With PBEsol ΔSCF on r²SCAN+rVV10 geometries, we obtain for a C atom (in a molecule with no bond to the surface; bonded to 3 H and C; one of 2 alike) of intact adsorbed Hf(MeCp)2Me(OMe) on CH₃-terminated amorphous SiO₂ (4.1 Si-CH₃ nm⁻²) (adsorbate coverage of 0.69 per nm²) (remark: its lab check passed, but had no case like this; one small patch, and a learned potential made the glass) a C 1s BE (vs. E_vac of the adsorbate-free surface, one-point calibration to experiment) of 289.59 eV.